compound & space group & theory & remark & result \\
\hline
indium sesquiselenide & Cc, #9 & r2SCAN & signs depend on the cell's orientation & frequency-doubling coefficient d33 103 pm/V; frequency-doubling coefficient d12 49.5 pm/V; frequency-doubling coefficient d32 -37.0 pm/V; frequency-doubling coefficient d11 -28.6 pm/V; frequency-doubling coefficient d31 -26.1 pm/V; frequency-doubling coefficient d13 4.89 pm/V \\
Mg2PN3 & Cmc21 & r2SCAN & signs depend on the cell's orientation & frequency-doubling coefficient d32 1.30 pm/V; frequency-doubling coefficient d31 0.90 pm/V; frequency-doubling coefficient d33 -0.25 pm/V \\
stillwellite-type barium borophosphate & - & r2SCAN & signs depend on the cell's orientation & frequency-doubling coefficient d11 0.01 pm/V \\
CaB4O7 & Pmn21 & r2SCAN & signs depend on the cell's orientation & frequency-doubling coefficient d33 -1.43 pm/V; frequency-doubling coefficient d31 0.93 pm/V; frequency-doubling coefficient d32 0.68 pm/V \\
calcium amidoborane & C2, #5 & r2SCAN & signs depend on the cell's orientation & frequency-doubling coefficient d22 0.37 pm/V; frequency-doubling coefficient d23 -0.35 pm/V; frequency-doubling coefficient d14 -0.23 pm/V; frequency-doubling coefficient d16 0.09 pm/V \\
calcium hexafluoroarsenate & I-42d, #122 & r2SCAN & signs depend on the cell's orientation & frequency-doubling coefficient d14 0.01 pm/V \\
AlSbSe₃ & Cmc2₁, #36 & r2SCAN & signs depend on the cell's orientation & frequency-doubling coefficient d32 -30.0 pm/V; frequency-doubling coefficient d31 -19.4 pm/V; frequency-doubling coefficient d33 -4.45 pm/V \\
niocalite Ca₇NbSi₄O₁₇F & - & r2SCAN & signs depend on the cell's orientation & frequency-doubling coefficient d11 0.16 pm/V; frequency-doubling coefficient d13 0.15 pm/V; frequency-doubling coefficient d32 -0.15 pm/V; frequency-doubling coefficient d33 -0.12 pm/V; frequency-doubling coefficient d12 0.11 pm/V; frequency-doubling coefficient d31 0.07 pm/V \\
BaBi2Ga2O7 & C2 & r2SCAN & signs depend on the cell's orientation & frequency-doubling coefficient d22 -4.61 pm/V; frequency-doubling coefficient d16 4.44 pm/V; frequency-doubling coefficient d23 -1.25 pm/V; frequency-doubling coefficient d14 -0.87 pm/V \\
Na₂Mo₃Te₃O₁₆ & C2, #5 & r2SCAN & signs depend on the cell's orientation & frequency-doubling coefficient d16 7.28 pm/V; frequency-doubling coefficient d22 4.56 pm/V; frequency-doubling coefficient d23 3.24 pm/V; frequency-doubling coefficient d14 1.14 pm/V \\
CaTiTeO6 & P312 & r2SCAN & signs depend on the cell's orientation & frequency-doubling coefficient d22 3.35 pm/V \\
Sr₂SnS₄ & Ama2, #40 & r2SCAN & signs depend on the cell's orientation & frequency-doubling coefficient d32 -12.6 pm/V; frequency-doubling coefficient d31 10.2 pm/V; frequency-doubling coefficient d33 -5.86 pm/V \\
ScHfTaO₆ & P4₂nm, #102 & r2SCAN & signs depend on the cell's orientation & frequency-doubling coefficient d31 0.67 pm/V; frequency-doubling coefficient d33 -0.64 pm/V \\
Ag₂AlSbS₄ & P1, #1 & r2SCAN & signs depend on the cell's orientation & frequency-doubling coefficient d14 31.7 pm/V; frequency-doubling coefficient d11 30.6 pm/V; frequency-doubling coefficient d12 17.6 pm/V; frequency-doubling coefficient d16 -9.61 pm/V; frequency-doubling coefficient d32 7.32 pm/V; frequency-doubling coefficient d22 -6.97 pm/V \\
BeS & P63mc & r2SCAN & signs depend on the cell's orientation & frequency-doubling coefficient d33 3.30 pm/V; frequency-doubling coefficient d31 -1.47 pm/V \\
BaAg₂GeS₄ & I222, #23 & r2SCAN & signs depend on the cell's orientation & frequency-doubling coefficient d14 -9.91 pm/V \\
Na₂UTeO₇ & Ama2, #40 & r2SCAN & signs depend on the cell's orientation & frequency-doubling coefficient d31 1.82 pm/V; frequency-doubling coefficient d32 -1.12 pm/V; frequency-doubling coefficient d33 0.04 pm/V \\
La₃Bi₅O₁₂ & I-43m, #217 & r2SCAN & signs depend on the cell's orientation & frequency-doubling coefficient d14 4.02 pm/V \\
ZnSnAsP & Cc & r2SCAN & signs depend on the cell's orientation & frequency-doubling coefficient d32 139 pm/V; frequency-doubling coefficient d31 -137 pm/V; frequency-doubling coefficient d11 40.8 pm/V; frequency-doubling coefficient d13 9.21 pm/V; frequency-doubling coefficient d33 3.39 pm/V; frequency-doubling coefficient d12 2.55 pm/V \\
Ba₂WMoO₈ & I-4, #82 & r2SCAN & signs depend on the cell's orientation & frequency-doubling coefficient d31 0.08 pm/V; frequency-doubling coefficient d14 0.01 pm/V \\
LiZnPO₄·H₂O & Pna2₁, #33 & r2SCAN & signs depend on the cell's orientation & frequency-doubling coefficient d33 0.97 pm/V; frequency-doubling coefficient d31 -0.43 pm/V; frequency-doubling coefficient d32 -0.19 pm/V \\
KZn₂(BO₃)Br₂ & R32, #155 & r2SCAN & signs depend on the cell's orientation & frequency-doubling coefficient d11 -0.64 pm/V \\
MgNbVO₆ & P4₂nm, #102 & r2SCAN & signs depend on the cell's orientation & frequency-doubling coefficient d33 20.5 pm/V; frequency-doubling coefficient d31 16.9 pm/V \\
Mg₂VN₃ & Cmc2₁, #36 & r2SCAN & signs depend on the cell's orientation & frequency-doubling coefficient d33 -25.4 pm/V; frequency-doubling coefficient d32 10.9 pm/V; frequency-doubling coefficient d31 7.77 pm/V \\